DFT results

When the (100) surface of Ca2AsH in P4/nmm (8.7 Å film) is calculated with r2SCAN+rVV10, the ionization energy is 3.08 eV. When orthorhombic Sc$_4$O in Cmce, no. 64 is calculated with MACE-MPA-0 (machine-learned potential), the arithmetic mean of the Voigt and Reuss shear moduli is 43.44 GPa, the E$_{VRH}$ is 110.9 GPa, the ν$_{VRH}$ is 0.277, the aggregate compressional wave velocity V$_P$ is 6.480 km s⁻¹, the polycrystalline shear wave velocity is 3.599 km s⁻¹ and the Debye characteristic temperature from elastic data is 444.2 K.